formula & space group & method & result \\
\hline
CoPt9Al2 & P4/mmm & r²SCAN & net magnetization 0.23 T; DOS spin polarization at E$_{F}$ 5 % \\
laurite (ruthenium disulfide) & - & r²SCAN & ∂E$_{g}$/∂p -2.6 meV/GPa; calculated volume deformation potential of the band gap a$_{V}$ 0.47 eV; calculated rate of change of the minimum vertical gap with the natural logarithm of volume -0.14 eV; incompressibility K 183 GPa \\
Tl2PbSnF6 & P1 & r²SCAN & E$_{hull}$ 25 meV per atom; energy of cohesion 3.79 eV/atom; density 7.00 g/cm3; formation energy with SOC -2.165 eV/atom \\
yttrium telluride YTe$_{2}$ & Immm & r2SCAN+rVV10 & density of electronic states at ε$_{F}$ 0.31 per eV per atom \\
lithium rhodium fluoride Li$_{3}$RhF$_{6}$ & R$\bar{3}$ & r²SCAN & ∂E$_{g}$/∂p 22.2 meV/GPa; calculated volume deformation potential of the band gap a$_{V}$ -1.26 eV; calculated rate of change of the minimum vertical gap with the natural logarithm of volume -0.96 eV; incompressibility K 56.6 GPa \\
cerium actinium nitride CeAc$_{2}$N$_{3}$ & Cmc2$_{1}$ & r²SCAN & ΔE to next VB (same spin) 1.31 eV \\
Mg-Ni-In compound Mg$_{2}$Ni$_{3}$In & P6$_{3}$/mmc & r²SCAN & unscreened Drude plasma frequency ħω_p 4.54 eV; minimum unscreened plasma energy over polarizations 3.64 eV; energy of the lowest plasmon mode 13.38 eV; quasi-static Q$_{LSPR}$ (−ε$_{1}$/ε$_{2}$) at 633 nm 0.66; solar absorptivity of the opaque material 37 %; daylight transmittance of a 10 nm film 34 % \\
C$_{11}$H$_{10}$O$_{5}$ & P2$_{1}$ & r2SCAN+rVV10 shifted to the HSE06 gap & photon energy hν at the 1 per micron onset of direct absorption 4.27 eV; calculated E$_{onset}$ − E$_{g}$ 0.03 eV; photon energy hν at the 10 per micron onset of direct absorption 4.28 eV; α at 589 nm (direct transitions only) 0.00 per μm; limiting efficiency of a 0.5-micrometre-thick solar cell based on the direct absorption spectrum 0.0 % \\